Calculated properties

rev-vdW-DF2 run on the reaction Mo((CH3)3CN)2(N(CH3)2)2* + H* → Mo((CH3)3CN)2(N(CH3)2)* + HN(CH3)2* on Mo(321) precovered with 7.8 H per nm², 1.67 nm² cell (remark: the barrier may be too low, as DFT didn't follow the whole path; DFT didn't follow the whole path) finished: d(Mo–N) at the transition state for the bond being cleaved = 2.41 Å, N-H bond length in the transition state (forming bond) = 1.40 Å, ν‡ (magnitude of the imaginary frequency, fixed slab) = 1190 cm-1, total net Bader charge of the adsorbed species in the TS geometry = -1.02 e, ZPE correction to E_a,fwd = -0.03 eV